Computed values

RPBE ΔSCF on r2SCAN+rVV10 geometries predicts that a surface Ta atom (bonded to 10 Ta, and to 2 C and Mg of the adsorbate; 0.3 Å above the adsorbate-free surface's top heavy atom; one of 3 alike) beside reacted MgCp2 (split into C10H8Mg (on Ta) and 2 × H (on Ta)) on bare Ta(110) surface (coverage 0.81 per nm²) (remark: its lab check passed, but had no case like this; other products may be lower) has a binding energy of the Ta 4f7/2 photoemission line (zero at the Fermi level, calibrated using one measured line) of 22.17 eV and a Ta 4f7/2 chemical shift referenced to the substrate's own Ta 4f7/2 line of 0.61 eV.